Q: What does r2SCAN+U shifted to the HSE06 gap give for Mg4Mo2O9 [C2/c]?
A: The calculated onset energy in excess of the band gap Eg is 0.08 eV, the direct optical absorption onset E_onset at 10 μm⁻¹ is 2.09 eV, the α_direct at λ = 589 nm is 11 per μm and the ideal PCE at 0.5 μm absorber thickness (direct transitions only) is 17.6 %.

Task: estimate the r2SCAN shifted to the HSE06 gap result for Hf3Pt4Bi2Sb2 [I-42m, No. 121].
Answer: calculated onset energy in excess of the band gap Eg 0.66 eV, direct optical absorption onset E_onset at 10 μm⁻¹ 1.66 eV, α_direct at λ = 589 nm 34 per μm and ideal PCE at 0.5 μm absorber thickness (direct transitions only) 12.7 %

Q: What does r2SCAN shifted to the HSE06 gap give for YScCS [P63mc, No. 186]?
A: The calculated onset energy in excess of the band gap Eg is 0.60 eV, the direct optical absorption onset E_onset at 10 μm⁻¹ is 1.37 eV, the α_direct at λ = 589 nm is 19 per μm and the ideal PCE at 0.5 μm absorber thickness (direct transitions only) is 11.6 %.

Q: What does r2SCAN shifted to the HSE06 gap give for Ba11(CN2)2N6 [P42/mnm, No. 136]?
A: The calculated onset energy in excess of the band gap Eg is 0.49 eV, the direct optical absorption onset E_onset at 10 μm⁻¹ is 2.34 eV, the α_direct at λ = 589 nm is 4.6 per μm and the ideal PCE at 0.5 μm absorber thickness (direct transitions only) is 17.7 %.

Task: estimate the r2SCAN shifted to the HSE06 gap result for Ca2La3Si3O13 [P63/m].
Answer: calculated onset energy in excess of the band gap Eg 0.00 eV, direct optical absorption onset E_onset at 10 μm⁻¹ 2.13 eV, α_direct at λ = 589 nm 8.6 per μm and ideal PCE at 0.5 μm absorber thickness (direct transitions only) 31.8 %

Q: What does r2SCAN shifted to the HSE06 gap give for RaPd2S4 [P21/m]?
A: The calculated onset energy in excess of the band gap Eg is 0.27 eV, the direct optical absorption onset E_onset at 10 μm⁻¹ is 2.44 eV, the α_direct at λ = 589 nm is 1.4 per μm and the ideal PCE at 0.5 μm absorber thickness (direct transitions only) is 17.4 %.

Q: What does r2SCAN+U shifted to the HSE06 gap give for RaNiAtO6 [C2]?
A: The calculated onset energy in excess of the band gap Eg is 0.01 eV, the direct optical absorption onset E_onset at 10 μm⁻¹ is 3.13 eV, the α_direct at λ = 589 nm is 0.00 per μm and the ideal PCE at 0.5 μm absorber thickness (direct transitions only) is 17.6 %.

Task: estimate the r2SCAN shifted to the HSE06 gap result for Sr2SnS5 [P21212, No. 18].
Answer: calculated onset energy in excess of the band gap Eg 0.43 eV, direct optical absorption onset E_onset at 10 μm⁻¹ 2.98 eV, α_direct at λ = 589 nm 0.051 per μm and ideal PCE at 0.5 μm absorber thickness (direct transitions only) 12.7 %